non-SCC DFTB+LJ (tight binding) predicts that CH4 (space group I-43m) (at 1 GPa) (remark: doubtful) has a conduction-band effective mass of 2.84 m_e.

r2SCAN+SOC gives trigonal NiPt₂Zr₃Ge₃ (space group P3m1) (+1% biaxial strain in the (11-20) plane) (remark: doubtful) a conduction-band effective mass of 1.21 m_e.